Computed values

With PBEsol, we obtain for MgY$_2$O$_4$ in Imma an electron effective mass of 0.41 m_e.

With PBEsol, we obtain for KNaS in P6$_3$/mmc an electron effective mass of 0.27 m_e.

Calculations on Hf$_2$SnGeO$_8$ in I-4m2 with r2SCAN yield an electron effective mass of 0.45 m_e.

Calculations on K$_3$Ag$_2$AuF$_6$ in C2/m with HSE06 yield an electron effective mass of 1.12 m_e.

Calculations on Ca4TaNbN6 in C2 with r2SCAN+D3(BJ)-ATM+SOC yield an electron effective mass of 0.38 m_e.

Calculations on BaBi$_2$O$_6$ in P-31m with r2SCAN yield an electron effective mass of 0.46 m_e.

Calculations on GaAl$_4$P$_2$As$_3$ in R3m with HSE06 yield an electron effective mass of 0.33 m_e.

Calculations on HgZn$_4$Te$_5$ in I-4m2 with PBEsol yield an electron effective mass of 0.06 m_e.

Calculations on MgHgSi$_2$As$_4$ in I-4 with WC yield an electron effective mass of 0.06 m_e.

With MS0, we obtain for Sr$_2$SnSe$_3$ in P-3m1 an electron effective mass of 0.29 m_e.

Calculations on CoAsO$_4$ in C2/m with rVV10 yield an electron effective mass of 1.03 m_e.

With r2SCAN, we obtain for Mg$_2$SnSiN$_4$ in I-4 an electron effective mass of 0.27 m_e.

Calculations on BaCaGe$_2$O$_6$ in Fm-3m with r2SCAN yield an electron effective mass of 0.15 m_e.

Calculations on Al2GaInAs2Sb2 in No. 3 with MS2 (remark: doubtful) yield an electron effective mass of 0.15 m_e.

Calculations on CsSnH in Ama2 with PBEsol yield an electron effective mass of 0.36 m_e.

Calculations on chalcopyrite LiInS2 in I-42d with HSEsol+SOC yield an electron effective mass of 0.30 m_e.

With PBEsol, we obtain for Cu2Ga2TeS3 in C2 an electron effective mass of 0.10 m_e.

With PBEsol, we obtain for Cs$_2$CaTe$_2$ in Ibam an electron effective mass of 0.29 m_e.

Calculations on Ag4Sn2Se3STe2 in P1 with r2SCAN yield an electron effective mass of 0.06 m_e.

Calculations on Zn$_2$Cd$_2$Se$_3$Te in Pm with r2SCAN yield an electron effective mass of 0.10 m_e.

With r2SCAN+rVV10, we obtain for In$_3$GaSe$_3$S in Cm an electron effective mass of 0.14 m_e.

Calculations on ZnAlBiTe in R3m with OFR2 yield an electron effective mass of 0.04 m_e.

With HSE06+D3(BJ), we obtain for Bi$_4$Se$_4$IBr$_2$Cl in Cm an electron effective mass of 0.27 m_e.

Calculations on Hf$_2$Ti$_2$N$_4$SO in Amm2 with PBEsol (remark: doubtful) yield an electron effective mass of 0.28 m_e.

Calculations on NaKTe in P-62m with N12 yield an electron effective mass of 0.19 m_e.

Calculations on CaCu$_2$SiS$_4$ in I-42m with PBEsol (remark: doubtful: two programs disagree under PBEsol) yield an electron effective mass of 0.60 m_e.

With PBEsol, we obtain for BaCa$_2$Bi$_2$ in P-3m1 an electron effective mass of 0.48 m_e.

With r2SCAN, we obtain for Mg$_3$BeP$_2$N$_6$ in P1 (remark: doubtful) an electron effective mass of 0.56 m_e.

With PBEsol, we obtain for KInCl$_4$ in I4$_1$/a an electron effective mass of 0.56 m_e.

Calculations on CdZn$_4$S$_3$Se$_2$ in R3m with PBEsol yield an electron effective mass of 0.12 m_e.

Calculations on In$_3$Al$_2$N$_3$P$_2$ in Cm with HSE06 yield an electron effective mass of 0.14 m_e.

Calculations on Ga$_2$Al$_3$As$_5$ in Cm with r2SCAN+D4 (remark: doubtful) yield an electron effective mass of 0.34 m_e.